| formula | symmetry | case | theory | energy of substitution [eV] |
|---|---|---|---|---|
| Ag3SiTe4 | I-42m | Al substituting for Si, 1 in 5 | DFT-r2SCAN | -0.80 |